G0W0@r2SCAN predicts that CdIn5O8 in F-43m, No. 216 has a G0W0 band narrowing at the Fermi level (r2SCAN starting point) of -6 %, an occupied bandwidth from G₀W₀ on top of r²SCAN of 2.69 eV and a Fermi-level renormalisation factor Z from single-shot GW on r²SCAN of 0.65.
G0W0@r2SCAN gives Sr2AlWO6 in Fm-3m, No. 225 a G0W0 band narrowing at the Fermi level (r2SCAN starting point) of 15 %, an occupied bandwidth from G₀W₀ on top of r²SCAN of 0.47 eV and a Fermi-level renormalisation factor Z from single-shot GW on r²SCAN of 0.48.
G0W0@r2SCAN gives Rb4Bi4O11F in P4/mmm, No. 123 a G0W0 band narrowing at the Fermi level (r2SCAN starting point) of -22 %, an occupied bandwidth from G₀W₀ on top of r²SCAN of 12.20 eV and a Fermi-level renormalisation factor Z from single-shot GW on r²SCAN of 0.59.
G0W0@r2SCAN gives LiGa4GeO8 in F-43m, No. 216 a G0W0 band narrowing at the Fermi level (r2SCAN starting point) of -4 %, an occupied bandwidth from G₀W₀ on top of r²SCAN of 2.32 eV and a Fermi-level renormalisation factor Z from single-shot GW on r²SCAN of 0.56.
G0W0@r2SCAN predicts that Ge3AsO8 in Immm, No. 71 has a G0W0 band narrowing at the Fermi level (r2SCAN starting point) of -4 %, an occupied bandwidth from G₀W₀ on top of r²SCAN of 2.39 eV and a Fermi-level renormalisation factor Z from single-shot GW on r²SCAN of 0.58.
G0W0@r2SCAN gives MgIn3N4 in P-43m, No. 215 a G0W0 band narrowing at the Fermi level (r2SCAN starting point) of 4 %, an occupied bandwidth from G₀W₀ on top of r²SCAN of 5.54 eV and a Fermi-level renormalisation factor Z from single-shot GW on r²SCAN of 0.56.
G0W0@r2SCAN gives RbBiO3 in Pm-3m a G0W0 band narrowing at the Fermi level (r2SCAN starting point) of -2 %, an occupied bandwidth from G₀W₀ on top of r²SCAN of 11.83 eV and a Fermi-level renormalisation factor Z from single-shot GW on r²SCAN of 0.51.
G0W0@r2SCAN predicts that TaS2 in P63/mmc has a G0W0 band narrowing at the Fermi level (r2SCAN starting point) of -2 %, an occupied bandwidth from G₀W₀ on top of r²SCAN of 6.61 eV and a Fermi-level renormalisation factor Z from single-shot GW on r²SCAN of 0.64.
G0W0@r2SCAN predicts that KBa3Hf2Nb2O12 in P4/mmm has a G0W0 band narrowing at the Fermi level (r2SCAN starting point) of 3 %, an occupied bandwidth from G₀W₀ on top of r²SCAN of 0.80 eV and a Fermi-level renormalisation factor Z from single-shot GW on r²SCAN of 0.59.
G0W0@r2SCAN gives Ba2BiCdO6 in Fm-3m a G0W0 band narrowing at the Fermi level (r2SCAN starting point) of -4 %, an occupied bandwidth from G₀W₀ on top of r²SCAN of 7.37 eV and a Fermi-level renormalisation factor Z from single-shot GW on r²SCAN of 0.54.
G0W0@r2SCAN predicts that GeClF2 in I4/mcm has a G0W0 band narrowing at the Fermi level (r2SCAN starting point) of 0.00 %, an occupied bandwidth from G₀W₀ on top of r²SCAN of 4.33 eV and a Fermi-level renormalisation factor Z from single-shot GW on r²SCAN of 0.63.
G0W0@r2SCAN gives InNb4O6 in P4/mmm, No. 123 a G0W0 band narrowing at the Fermi level (r2SCAN starting point) of -2 %, an occupied bandwidth from G₀W₀ on top of r²SCAN of 8.76 eV and a Fermi-level renormalisation factor Z from single-shot GW on r²SCAN of 0.67.
G0W0@r2SCAN predicts that NaCaN4 in I4_1/amd, No. 141 has a G0W0 band narrowing at the Fermi level (r2SCAN starting point) of 14 %, an occupied bandwidth from G₀W₀ on top of r²SCAN of 2.04 eV and a Fermi-level renormalisation factor Z from single-shot GW on r²SCAN of 0.53.
G0W0@r2SCAN gives ordered Hg0.2Cd0.8O in I4/m, No. 87 a G0W0 band narrowing at the Fermi level (r2SCAN starting point) of -19 %, an occupied bandwidth from G₀W₀ on top of r²SCAN of 4.72 eV and a Fermi-level renormalisation factor Z from single-shot GW on r²SCAN of 0.66.
G0W0@r2SCAN predicts that Sr2ZnSbO6 in Fm-3m has a G0W0 band narrowing at the Fermi level (r2SCAN starting point) of 10 %, an occupied bandwidth from G₀W₀ on top of r²SCAN of 6.42 eV and a Fermi-level renormalisation factor Z from single-shot GW on r²SCAN of 0.49.
G0W0@r2SCAN gives KBaNb2O5F in P4/mmm a G0W0 band narrowing at the Fermi level (r2SCAN starting point) of 7 %, an occupied bandwidth from G₀W₀ on top of r²SCAN of 0.96 eV and a Fermi-level renormalisation factor Z from single-shot GW on r²SCAN of 0.61.